Calculated properties

isolated Sb adatom at a close-packed step edge of Al(100) by GGA-PBEsol (remark: the same calculation in r2SCAN+rVV10 missed its lab check on barriers) -> hopping barrier on the upper terrace 0.655 eV, hopping barrier along the step's foot 0.383 eV, barrier for descending the step by a hop, from its upper edge 0.895 eV, Ehrlich-Schwoebel barrier by a hop (descent saddle less terrace saddle) 0.238 eV, barrier for descending the step by exchange, from its upper edge 1.059 eV, Ehrlich-Schwoebel barrier by exchange (descent saddle less terrace saddle) 0.402 eV
a single Pd adatom at an A step (with a square microfacet) of Pt(111) by GGA-PBEsol (remark: the same calculation in r2SCAN+rVV10 missed its lab check on barriers) -> hopping barrier on the upper terrace 0.222 eV, hopping barrier along the step's foot 0.696 eV, barrier for descending the step by a hop, from its upper edge 0.517 eV, Ehrlich-Schwoebel barrier by a hop (descent saddle less terrace saddle) 0.141 eV, barrier for descending the step by exchange, from its upper edge 0.621 eV, Ehrlich-Schwoebel barrier by exchange (descent saddle less terrace saddle) 0.245 eV
isolated W adatom at the A-type step (square microfacet) of Hf(0001) by r2SCAN+rVV10 (remark: this method missed its lab check on barriers; the adatom is metastable, as it's lower once it enters or rearranges the surface; it may sink or react before it hops; the slab's magnetism may be an artefact) -> hopping barrier on the upper terrace 0.171 eV, hopping barrier along the step's foot 1.045 eV
lone Mn adatom on stepped Rh(111) at the B step (triangular microfacet) by RPBE (remark: the same calculation in r2SCAN+rVV10 missed its lab check on barriers) -> hopping barrier on the upper terrace 0.116 eV, hopping barrier along the step's foot 0.317 eV, barrier for descending the step by a hop, from its upper edge 0.551 eV, Ehrlich-Schwoebel barrier by a hop (descent saddle less terrace saddle) 0.493 eV, barrier for descending the step by exchange, from its upper edge 0.501 eV, Ehrlich-Schwoebel barrier by exchange (descent saddle less terrace saddle) 0.443 eV